Computed values

When an interstitial H atom adjacent to a P-site vacancy in GaP (gallium monophosphide) (charge +1, spin 1/2, about Cs symmetry, nucleus: P with 4 Ga at 2.35 to 2.38 Å, 2.37 Å from the atom with the most spin, mean of 2 alike) is calculated with PBEsol on HSE06 geometries (remark: this charge is never the stable one; the isotropic part lacks core polarization; in a test radical the isotropic part was over 25% off the all-electron value), the isotropic ³¹P hyperfine coupling constant is 33.7 MHz and the anisotropic part of the ³¹P hyperfine tensor, (A∥ − a$_{iso}$)/2 is 6.49 MHz.
We ran HSE06 on P on Si's site next to P on Si's site in HfSiO4 (space group I41/amd) (charge +1, spin 1/2, about C1 symmetry, nucleus: P with 4 O at 1.60 to 1.68 Å, part of the defect and with the most spin) (remark: this charge is never the stable one; the isotropic part lacks core polarization) and found that its isotropic ³¹P hyperfine coupling constant is 2970 MHz and its anisotropic part of the ³¹P hyperfine tensor, (A∥ − a$_{iso}$)/2 is 130 MHz.
We ran HSE06 on an In-site vacancy adjacent to Si incorporated on the In sublattice in InP (indium monophosphide) (charge -1, spin 1/2, about C1 symmetry, nucleus: P with 4 In at 2.56 to 2.60 Å, 4.05 Å from the atom with the most spin) (remark: the isotropic part lacks core polarization) and found that its isotropic ³¹P hyperfine coupling constant is 35.8 MHz and its anisotropic part of the ³¹P hyperfine tensor, (A∥ − a$_{iso}$)/2 is 15.0 MHz.
We ran HSE06 on an O-site vacancy adjacent to P incorporated on the Si sublattice in ZrSiO$_4$ (zirconium(IV) silicate) (space group I4$_1$/amd, no. 141) (charge 0, spin 1/2, about Cs symmetry, nucleus: P with 3 O at 1.60 to 1.63 Å, part of the defect, 3.08 Å from the atom with the most spin) (remark: the isotropic part lacks core polarization) and found that its isotropic ³¹P hyperfine coupling constant is 945 MHz and its anisotropic part of the ³¹P hyperfine tensor, (A∥ − a$_{iso}$)/2 is 22.6 MHz.
We ran PBEsol on HSE06 geometries on P incorporated on the N sublattice adjacent to Fe incorporated on the Ga sublattice in GaN (gallium mononitride) (charge 0, spin 5/2, about C3v symmetry, nucleus: P with 3 Ga at 2.22 Å and 1 Fe at 2.25 Å, part of the defect, 2.25 Å from the atom with the most spin) (remark: the isotropic part lacks core polarization; in a test radical the isotropic part was over 25% off the all-electron value) and found that its isotropic ³¹P hyperfine coupling constant is 62.2 MHz and its anisotropic part of the ³¹P hyperfine tensor, (A∥ − a$_{iso}$)/2 is 9.31 MHz.
We ran HSE06 on P incorporated on the Si sublattice adjacent to P incorporated on the Si sublattice in sinoite (disilicon dinitride oxide) (charge +1, spin 1/2, about C1 symmetry, nucleus: P with 1 O at 1.50 Å and 3 N at 1.66 Å, part of the defect, 3.44 Å from the atom with the most spin) (remark: this charge is never the stable one; the isotropic part lacks core polarization) and found that its isotropic ³¹P hyperfine coupling constant is 47.7 MHz and its anisotropic part of the ³¹P hyperfine tensor, (A∥ − a$_{iso}$)/2 is 9.63 MHz.
We ran HSE06 on P incorporated on the C sublattice adjacent to Mg incorporated on the Si sublattice in 4H-carborundum (4H polytype, charge +1, spin 1, on the quasi-cubic site of C and the quasi-cubic site of Si, about Cs symmetry, nucleus: P with 3 Si at 2.14 to 2.16 Å and 1 Mg at 2.36 Å, part of the defect, 3.19 Å from the atom with the most spin) (remark: the isotropic part lacks core polarization) and found that its isotropic ³¹P hyperfine coupling constant is 131 MHz and its anisotropic part of the ³¹P hyperfine tensor, (A∥ − a$_{iso}$)/2 is 26.0 MHz.